Calculated properties

crystal & symmetry & case & functional & result \\
\hline
TiSnSe$_{2}$Te$_{2}$ & C2/m, #12 & - & LDA & DOS within ~0.2 eV of E$_{F}$ 0.460 states/eV per atom \\
Rh$_{2}$ZnAl & Fm$\bar{3}$m, #225 & +2% uniaxial strain along [001], other dimensions held & GGA-PBEsol & DOS within ~0.2 eV of E$_{F}$ 0.289 states/eV per atom; mean Fermi velocity ⟨v$_{F}$⟩ 7.494 10⁵ m/s; elastic strain energy 5.006 meV/atom; uniaxial tensile stress (negative in compression) 5.929 GPa \\
Ta$_{3}$TiC$_{2}$Sn$_{2}$ & P3m1, #156 & - & PBEsol+SOC & DOS within ~0.2 eV of E$_{F}$ 0.460 states/eV per atom \\
MgZr4Ag & P4/mmm & - & LDA (VWN) & DOS within ~0.2 eV of E$_{F}$ 0.978 states/eV per atom \\
V$_{4}$Cu$_{2}$CN & P$\bar{3}$m1, #164 & - & r2SCAN+SOC & DOS within ~0.2 eV of E$_{F}$ 0.756 states/eV per atom \\
Ru$_{2}$AgNi & P4mm, #99 & - & r²SCAN & DOS within ~0.2 eV of E$_{F}$ 1.064 states/eV per atom; mean Fermi velocity ⟨v$_{F}$⟩ 3.560 10⁵ m/s; orientationally averaged unscreened plasma frequency 5.835 eV; ħω_p,ab 6.422 eV; bare c-axis plasma frequency ω$_{p}$,c 4.432 eV; ⟨ρλ⟩ (orientational average) 6.636 10⁻¹⁶ Ω m² \\
VW3 & Immm & on the lattice of TaW3 & HSE & DOS within ~0.2 eV of E$_{F}$ 0.333 states/eV per atom; mean Fermi velocity ⟨v$_{F}$⟩ 7.304 10⁵ m/s \\
V$_{2}$MoRu & P4/mmm, #123 & - & r2SCAN+SOC & DOS within ~0.2 eV of E$_{F}$ 0.449 states/eV per atom; mean Fermi velocity ⟨v$_{F}$⟩ 4.682 10⁵ m/s \\
Co3Ga2Ge2 & Immm & - & LDA & DOS within ~0.2 eV of E$_{F}$ 0.551 states/eV per atom \\
LiPd$_{2}$In & Fm$\bar{3}$m, #225 & - & OFR2 & DOS within ~0.2 eV of E$_{F}$ 0.421 states/eV per atom; mean Fermi velocity ⟨v$_{F}$⟩ 7.396 10⁵ m/s \\
V$_{3}$Cr$_{5}$ & P4/mmm, #123 & - & GGA-PBEsol & DOS within ~0.2 eV of E$_{F}$ 0.607 states/eV per atom \\
AlVGe & P4/nmm, #129 & - & r²SCAN & DOS within ~0.2 eV of E$_{F}$ 0.566 states/eV per atom; orientationally averaged unscreened plasma frequency 2.743 eV; ħω_p,ab 3.106 eV; bare c-axis plasma frequency ω$_{p}$,c 1.808 eV; ⟨ρλ⟩ (orientational average) 19.62 10⁻¹⁶ Ω m²; bulk resistivity × MFP, basal plane 15.48 10⁻¹⁶ Ω m² \\